{"compound": "gaseous GeH(NH2)3⁺", "system": "doublet, cation of: triaminogermane", "method": "ωB97X-D3(BJ)", "lowest Hirshfeld spin population of any NH2 ligand": 0.00, "highest Hirshfeld spin population of any NH2 group": 0.48}
{"compound": "gaseous SnMe(NH2)3⁻", "system": "doublet, anion of: triamido(methyl)tin", "method": "ωB97X-D3(BJ)", "remark": "the ion is at best metastable", "lowest Hirshfeld spin population of any NH2 ligand": 0.00, "highest Hirshfeld spin population of any NH2 group": 0.22}
{"compound": "gaseous VO(NH2)3⁺", "system": "doublet, cation of: triamidooxovanadium", "method": "ωB97X-D3(BJ)", "lowest Hirshfeld spin population of any NH2 ligand": 0.21, "highest Hirshfeld spin population of any NH2 group": 0.81}
{"compound": "gaseous InH(NH2)2⁺", "system": "doublet, cation of: diamidohydridoindium", "method": "ωB97X-D3(BJ)", "lowest Hirshfeld spin population of any NH2 ligand": 0.02, "highest Hirshfeld spin population of any NH2 group": 0.96}
{"compound": "gaseous TiCp(NH2)3⁻", "system": "doublet, anion of: triamido(cyclopentadienyl)titanium", "method": "ωB97X-D3(BJ)", "lowest Hirshfeld spin population of any NH2 ligand": 0.00, "highest Hirshfeld spin population of any NH2 group": 0.04}
{"compound": "gaseous TiCl(NH2)3⁻", "system": "doublet, anion of: triamidochlorotitanium", "method": "ωB97X-D3(BJ)", "lowest Hirshfeld spin population of any NH2 ligand": 0.02, "highest Hirshfeld spin population of any NH2 group": 0.03}
{"compound": "gaseous SiMe(NH2)3⁺", "system": "doublet, cation of: triamino(methyl)silane", "method": "ωB97X-D3(BJ)", "lowest Hirshfeld spin population of any NH2 ligand": 0.01, "highest Hirshfeld spin population of any NH2 group": 0.49}